Calculated properties

When tetragonal (P42/nmc) Hf0.5Zr0.5O2 with Ba on 3.12% of the cation sites and compensating vacancies on 1.56% of the O sites (clamped to the polar phase's (001) plane at +1% biaxial strain, in its own lowest orientation, one quasi-random Zr16Hf15BaO63 cell) is calculated with r2SCAN+rVV10 (remark: the tetragonal cell is distorted, and is tetragonal only on average), the ⟨Z*⟩ of Ba is 2.80 e, the ⟨Z*⟩ of Hf is 5.24 e, the ⟨Z*⟩ of Zr is 5.34 e and the ⟨Z*⟩ of O is -2.65 e.